Calculated properties

compound & space group & system & method & cell volume per atom [Å³ per atom] \\
\hline
tetragonal AlCeGe & I4$_1$md, tetragonal & uniaxial strain ε = +3% along [100] & PBEsol & 22 \\